| Crystal | Symmetry | Functional | ΔV/V_0 on Li insertion [%] | Average open-circuit voltage (OCV) for Li insertion [V] | Average binding energy per Li atom in the voids [eV] | Incorporated Li content x (atoms/f.u.) | Decomposition energy after filling with lithium (negative if stable) [meV atom⁻¹] |
|---|---|---|---|---|---|---|---|
| GaVO4 (gallium vanadate) | #82 | DFT (r2SCAN) | -22.2 | 2.22 | 2.22 | 1 | 145 |